## amorphous multicomponent oxide with In, Ga and Zn cations in a mole ratio of 2:1:3, Zn atom (neighbours O at 1.93, 1.94, 1.98 and 2.43 Å; nearest metal Zn at 2.92 Å; 3.85 Å from the defect) at an O vacancy (charge +2; the missing O was bonded to 3 In and 1 Zn; nearest metals Zn at 2.1 Å, In at 2.2 Å, In at 2.4 Å, In at 2.6 Å and In at 3.5 Å)
DFT-r2SCAN results
remark: such values missed their lab check; a learned potential made the glass; includes a lasting rearrangement of the glass
quadrupole coupling C_Q of ⁶⁷Zn: 40.1 MHz
field-gradient asymmetry η: 0.17